crystal & space group & method & result \\
\hline
Sr2Ca6Pd & Fm-3m & r2SCAN & volume 42.0 Å³ per atom \\
La$_{2}$Pt$_{3}$As (lanthanum platinum arsenide) & Fmmm & r2SCAN & interband ε2 (0.5 eV) 32; interband ε2 (0.75 eV) 38; interband ε2 (1 eV) 38; interband ε2 (1.25 eV) 33; interband ε2 (1.5 eV) 25; interband ε2 (2 eV) 19 \\
Cd$_{2}$Sn$_{3}$O$_{8}$ (cadmium tin oxide) & C2/m & r2SCAN shifted to the HSE06 gap & onset of direct absorption at 1 per μm 3.49 eV; theoretical onset above band gap 0.58 eV; onset of direct absorption at 10 per μm 4.28 eV; direct absorption at 589 nm 0.00 per μm; efficiency of an ideal solar cell 0.5 μm thick by direct absorption 1.4 % \\
BaMgPt2In & I-4m2 & r2SCAN & plasma frequency 4.69 eV; rms Fermi velocity 6.58 ×10⁵ m/s; resistivity times mean free path 15.4 ×10⁻¹⁶ Ω m²; lowest plasma frequency 4.61 eV; highest plasma frequency 4.74 eV; resistivity times mean free path along best axis 14.4 ×10⁻¹⁶ Ω m² \\
(C$_{8}$H$_{14}$N$_{2}$)Br$_{2}$ & P$\bar{1}$ & r2SCAN+rVV10 & nearest neighbours (H–N) 1.03 Å; nearest neighbours (C–H) 1.08 Å; nearest neighbours (C–C) 1.39 Å; nearest neighbours (H–Br) 2.31 Å \\
SrIrCl$_{6}$ (strontium iridium chloride) & C2/c & r2SCAN+rVV10 & states at the Fermi level 0.43 per eV per atom \\
Ti-Fe-Co compound Ti$_{2}$FeCo$_{3}$ & P$\bar{3}$m1 & r2SCAN & mean Bader charge (Ti) 1.35 e; mean Bader charge (Fe) 0.11 e; mean Bader charge (Co) -0.94 e \\
Sc-Ni-Cu compound ScNi$_{2}$Cu$_{3}$ & P6/mmm & r2SCAN & reflectance (450 nm) 59 %; reflectance (550 nm) 58 %; reflectance (633 nm) 55 %; reflectance (650 nm) 57 % \\